Computed values

[PBEsol+DMFT] Mn4Fe3Ni (Fmmm): largest lasting moment of a d shell in the paramagnet = 1.859 μB, largest instantaneous moment of a d shell = 2.640 μB
[PBEsol+DMFT] CoRh3P4S4 (R3): largest lasting moment of a d shell in the paramagnet = 0.048 μB, largest instantaneous moment of a d shell = 1.309 μB